First-principles data

[DFT (PBE)] AuCu3-type LaPb3, (111) facet: surface energy γ = 0.46 J/m2